With HSE06+SOC, we obtain for CdInAsS in No. 160 a undoped Seebeck coefficient with scattering by density of states (600 K) of -669 μV/K and a undoped Seebeck coefficient with scattering by density of states (900 K) of -450 μV/K.